DFT results

compound  space group  case  method  remark  result
LaCoNiAs2  I-4m2  -  hybrid DFT (HSE06)  doubtful  shear modulus (Hill average) 42.17 GPa; Young's modulus (Hill average) 110.4 GPa; elastic constant C11 198.6 GPa; elastic constant C12 41.91 GPa; elastic constant C13 76.51 GPa; elastic constant C33 105.1 GPa
Cd<sub>3</sub>HgS<sub>2</sub>Te<sub>2</sub>  P3m1  -1% strain applied along the [0001] axis  HSEsol  -  volume 29.1 Å³/atom
HfNb2Mo3  Cmmm  -  DFT-PBEsol  -  density of states within about 0.2 eV of the Fermi level 0.980 states/eV per atom; shear modulus (Hill average) 56.56 GPa; Young's modulus (Hill average) 155.7 GPa; Poisson's ratio (Hill average) 0.376; longitudinal speed of sound in a polycrystal 5.135 km/s; transverse speed of sound in a polycrystal 2.288 km/s
Sc<sub>2</sub>SiGeS<sub>6</sub>  R3  -  optPBE-vdW  -  mean electron mass 1.35 m_e